DFT (r2SCAN) predicts that cubic Ir$_2$Zr$_4$N [Fd$\bar{3}$m] has a formation energy of -1.2 eV/atom. r²SCAN+rVV10 predicts that monoclinic Y$_3$Te$_2$Se [C2/m] has a formation energy of -1.7 eV/atom.